r2SCAN-D4/SMD//B3LYP-D4 with 12 explicit outer waters run on aqueous-phase conversion of [Ru(H₂O)₆]³⁺ to [Ru(C₂O₄)(H₂O)₄]⁺ by uptake of C₂O₄²⁻ and loss of 2 H₂O, ligand, in any protonation state: oxalate (remark: the same calculation in ωB97M-V/SMD missed its lab check; the method's mean absolute error on like measurements is 1.9 log units) finished: binding constant expressed as log10 K at 25 °C = 13.9
scalar-relativistic r2SCAN run on isolated neutral C–Cu diatomic system, lowest-energy electronic solution found, classical scattering integral over the repulsive part of the pair potential, C impact on Cu at rest, energy as E_lab (remark: not checked against measurements) finished: nuclear stopping cross section at 119 eV = 59.3 eV Å², nuclear stopping cross section at 357 eV = 103 eV Å², nuclear stopping cross section at 1189 eV = 165 eV Å², nuclear stopping cross section at 3567 eV = 204 eV Å²
ωB97M(2)//PBE0-D3(BJ) run on gas-phase reaction SnMe3(OSiH3) → SnMe3 + OSiH3 (remark: not checked against measurements) finished: bond dissociation enthalpy (BDE) at 298 K = 433.9 kJ/mol
r2SCAN+rVV10 run on pyridine adsorbed on 4H-SiC(0001), with one OH on each top Si atom, coverage 1.02 per nm², intact (remark: an idealized termination) finished: E_def(surface) = 0.20 eV, ΔE_def of the adsorbate = 0.01 eV, E_int between the deformed adsorbate and surface = -0.71 eV, nonlocal dispersion contribution to the adsorption energy = -0.28 eV
HSE06 on r2SCAN geometries run on amorphous Ga2O3, O atom (neighbours Ga at 1.91 Å (which has 4 O), Ga at 1.96 Å (4 O), Ga at 1.99 Å (4 O); 2.26 Å from the defect) at an O vacancy holding one H (charge 0; as H on metal; the missing O was bonded to 3 Ga; nearest metals Ga at 1.8 Å, Ga at 2.0 Å, Ga at 2.6 Å, Ga at 2.7 Å and Ga at 3.0 Å) (remark: a learned potential made the glass; it may ionize in a larger cell; this form is never the stable one in HSE06) finished: s-channel spin population in the atom's projector augmented-wave sphere = 0.023 electrons, atomic p spin population (PAW sphere) = 0.058 electrons
r2SCAN+rVV10 run on 3-layer MoS₂ slab with the stacking sequence AbA-CaC-AbA, stacking order: bottom → top, anions: uppercase (remark: not checked against measurements) finished: valence-band maximum (VBM) at Γ vs. vacuum above the slab = -5.619 eV, fraction of the VBM probability density in layer 1 from the bottom = 22 %, fraction of the VBM probability density in layer 2 from the bottom = 56 %, fraction of the VBM probability density in layer 3 from the bottom = 22 %, K-valley conduction band edge Ec relative to the vacuum level on the upper side = -4.442 eV, layer-resolved CBM weight (layer 1, numbered bottom to top) = 0.00 %
PBEsol on r2SCAN geometries run on an extra Ru atom in amorphous HfSiO4, charge +3, Fermi level at mid-gap, mean over cells' lowest sites (remark: not checked against measurements; a learned potential made the glass) finished: E_sol (ref. bulk Ru) = 4.73 eV, solution energy relative to an isolated Ru atom = -3.04 eV
optB88-vdW//r2SCAN+rVV10 run on Cu(111) (clean surface), reaction [C4H9O3P]H* + RuCp2 → [C4H9O3P]Ru(C5H5)* + CpH (RuCp2 = bis(cyclopentadienyl)ruthenium) at a full inhibitor layer of butylphosphonic acid (bound by BuPO3H2 → PC4H10O3* + ½ H2; 5.4 per nm²), less one molecule per cell,, lateral cell area: 1.48 nm² (remark: not checked against measurements; the reference layer relaxed to a lower form) finished: energy of the adsorbed products relative to the separated reactants = 1.74 eV, overall reaction energy, separated reactants to separated products = 3.23 eV
ωB97M-V/C-PCM//B3LYP-D4 run on aqueous Si(OH)₃-CH₂SiH₃ + H₃O⁺ acid hydrolysis reaction (Si–C cleavage, cluster model of SiC or SiCO), microsolvated by 2 additional H2O, c(etchant) = 1 mol/L, dissociative path (remark: this method missed its lab check; the change with temperature is unreliable; probably too high, as the hydronium must stay beside the bond) finished: log10 of the Eyring rate constant per bond (s⁻¹) at 80 °C and 1 M etchant = -10.0, log10 of the Eyring rate constant per bond (s⁻¹) at 160 °C and 1 M etchant = -7.4
transition-state theory on ωB97M-V//r2SCAN+rVV10 run on amorphous SiO₂ with 4.1 OH/nm², reaction O-H* + HfCp2Me2 → O-Hf(C5H5)2Me* + CH4 (HfCp2Me2 = bis(cyclopentadienyl)dimethylhafnium) at a full inhibitor layer of (dimethylamino)trimethylsilane (bound by SiMe3(NMe2) + H* → SiC3H9* + C2H7N; 2.8 per nm²), surface cell area 1.45 nm², p = 10 Pa (remark: not checked against measurements; an upper limit; from a constrained structure, not a true saddle; one patch of a glass that a learned potential made; the slab has a lower form; the true top may be higher; with estimated vibrations) finished: activation energy of the reaction from the adsorbed state, from the local Arrhenius slope at 250 °C = 2.20 eV, log10 k_fwd (k_fwd in s⁻¹, adsorbed reactant) at 250 °C = -9.1, decadic logarithm of the reaction probability per incident molecule at 250 °C = -21.2
TASK run on interface-adjacent H interstitial in the Al₂O₃/GaN(0001) heterostructure, Al₂O₃/GaN(0001̄) (N face) interface 2, 5.1 Å into the GaN, 1 N bonded at q = +1, 3 Ga bonded at q = -1 (remark: one site in one model; one charge is only metastable; the same calculation in HSE06 missed its lab check) finished: E(+1/0) − EV, with EV of GaN = 3.44 eV
r2SCAN+rVV10 run on polar orthorhombic (Pca21) HfO₂ with Mg on 3.12% of the cation sites and compensating vacancies on 1.56% of the O sites, epitaxially strained to the (111) plane of the polar phase at +2% biaxial strain, in its own lowest-energy orientation, single Hf₃₁MgO₆₃ SQS (remark: not checked against measurements) finished: shortest pseudocubic lattice parameter = 5.060 Å, intermediate axis length of the pseudocubic unit cell = 5.083 Å, largest pseudocubic lattice parameter = 5.274 Å
r2SCAN run on Sb-for-Si substitution at the Si-terminated CoSi₂(111)/N-terminated TaN(0001) (WC-type) CSL interface, solute coverage 1 atom per 0.86 nm², 7:12 coincidence cell, 10.9° rotation, TaN strained -2.2% and -2.2% (remark: not checked against measurements; an idealized interface, with no sites tried inside the TaN; a lower structure may exist; the clean interface may be only metastable; the conductor would break within itself first; the fracture surfaces are metastable) finished: solute energy on the TaN fracture surface minus that on a substitutional site in bulk CoSi₂ = -1.28 eV
transition-state theory on optB88-vdW//r2SCAN+rVV10 run on amorphous Al₂O₃ with 7.2 OH/nm², reaction MoO2Br2 → MoO2Br* + Br* at a full inhibitor layer of acetylacetone (enol) (bound by Hacac + OH* → C5H7O2* + H2O; 3.6 per nm²), less one molecule per cell,, surface cell area 1.11 nm², p = 10 Pa (remark: not checked against measurements; a product has no bond to the surface, and might desorb; from a constrained structure, not a true saddle; one patch of a glass that a learned potential made; the product can fall back, so it assumes a further step that takes 1 s; the slab has a lower form; with estimated vibrations) finished: log10 of net reaction events per site per second at 250 °C, disregarding competing reactions = -2.0, log10 of net reaction events per site per second at 400 °C, disregarding competing reactions = -4.6, log10 of net reaction events per site per second at 550 °C, disregarding competing reactions = -6.3
PBEsol run on HfO₂ in the polar orthorhombic Pca2_1 structure with Al replacing 6.25% and Si replacing 3.12% of the cations, charge-balanced by vacancies on 1.56% of the O sites, unstressed, one Hf₂₉Al₂SiO₆₃ special quasi-random structure, single-domain, long axis labelled 1, positive 3 along the polarization relative to the fluorite parent phase (remark: not checked against measurements) finished: stiffness tensor element c11 = 300 GPa, stiffness tensor element c22 = 380 GPa, stiffness tensor element c33 = 396 GPa, stiffness tensor element c23 = 136 GPa, stiffness tensor element c13 = 98 GPa, stiffness tensor element c12 = 122 GPa
r2SCAN + harmonic transition-state theory run on O vacancy in the vicinity of the a-In₃GaZn₂O₈/a-Al₂O₃ interface, 0.6 Å into the amorphous In3GaZn2O8 from interface 2, total charge 0, reaction: the O vacancy + H2 → 2 H on its cations (remark: one path at one site in one model; more than one step, with one saddle converged; a lower spin state wasn't relaxed; only H's modes are counted; no tunnelling; not checked against measurements) finished: forward H/D kinetic isotope effect at 125 °C = 3.1, forward H/D kinetic isotope effect at 400 °C = 2.4